HSE gives rhombohedral PbLaPSe in R3m, #160 a mass density of 6.548 g/cm^3, an average nearest-neighbor distance of 2.965 Å, a unit-cell edge length a of 4.287 Å, a cell parameter along the c axis of 21.80 Å and an average distance from the Pb site to its 6 nearest neighbors of 3.158 Å. r²SCAN predicts that tetragonal Sc₂Ru₄GaSn in P4/mmm, #123 has a mass density of 9.075 g/cm^3, an average nearest-neighbor distance of 2.710 Å, a unit-cell edge length a of 4.458 Å, a cell parameter along the c axis of 6.286 Å and an average distance from the Sn site to its 8 nearest neighbors of 2.762 Å. r²SCAN predicts that orthorhombic Ba₃WN₃ in Cmcm, #63 has a mass density of 6.702 g/cm^3, an average nearest-neighbor distance of 2.264 Å, a unit-cell edge length a of 9.264 Å, a b lattice parameter of 11.46 Å, a cell parameter along the c axis of 5.955 Å and an average distance from the W site to its 3 nearest neighbors of 1.880 Å. GGA-PBEsol predicts that orthorhombic Au₇Cu in Cmmm, #65 has a mass density of 18.30 g/cm^3, an average nearest-neighbor distance of 2.720 Å, a unit-cell edge length a of 7.285 Å, a b lattice parameter of 12.31 Å, a cell parameter along the c axis of 2.917 Å and an average distance from the Au site to its 12 nearest neighbors of 2.879 Å. GGA-PBEsol predicts that rhombohedral Ru₃Co₂Ga₅ in R-3m, #166 has a mass density of 10.08 g/cm^3, an average nearest-neighbor distance of 2.520 Å, a unit-cell edge length a of 4.152 Å, a cell parameter along the c axis of 25.48 Å and an average distance from the Ga site to its first coordination shell of 2.635 Å. r²SCAN gives rhombohedral ordered Cd₀.₂Zn₀.₈Te in R-3m, #166 a mass density of 6.888 g/cm^3, an average nearest-neighbor distance of 2.879 Å, a unit-cell edge length a of 4.090 Å, a cell parameter along the c axis of 50.52 Å and an average distance from the Cd site to its 6 nearest neighbors of 3.012 Å. r²SCAN gives Cu2HgSiO4 in Pmn21 a mass density of 7.260 g/cm^3, an average nearest-neighbor distance of 1.805 Å, a unit-cell edge length a of 6.488 Å, a b lattice parameter of 5.174 Å, a cell parameter along the c axis of 5.720 Å and an average distance from the O site to its 4 nearest neighbors of 2.059 Å. r²SCAN gives tetragonal CaIn₂Sb in P4/mmm, #123 a mass density of 5.988 g/cm^3, an average nearest-neighbor distance of 3.209 Å, a unit-cell edge length a of 4.538 Å, a cell parameter along the c axis of 5.272 Å and an average distance from the Sb site to its 12 nearest neighbors of 3.388 Å.